Compound; Case; Method; Remark; NQCC C_Q for ¹⁷O [MHz]; Asymmetry parameter η of the electric field gradient tensor
underdense amorphous InGaZnO4 of density 5.24 g/cm³; O atom (bonded to 2 Ga and 1 Zn at 1.82 to 1.98 Å), pristine structure from quench run 3; DFT-r2SCAN; "such values missed their lab check; a learned potential made the glass"; 4.69; 0.61